{"formula": "hydroxylated (001) face of monoclinic-phase HfO₂ bearing 7.6 bridging OH groups per square nanometer", "case": "surface O atom (bonded to H and 2 Hf; donating an H bond to O; 0.2 Å below the adsorbate-free surface's top heavy atom) beside the adsorbed product of the step O-HfCl3* + H2O → O-HfCl2(OH)* + HCl (earlier: HfCl4 binds at O-H and loses Cl as HCl), surface coverage 0.95 nm⁻²", "xc": "PBEsol ΔSCF on r2SCAN+rVV10 geometries", "remark": "its lab check passed, but had no case like this; the product may have lower forms", "O 1s binding energy (referenced to the vacuum level of the adsorbate-free surface, calibrated to one measured line) [eV]": 536.26, "O 1s core-level shift with respect to the substrate line [eV]": 0.86}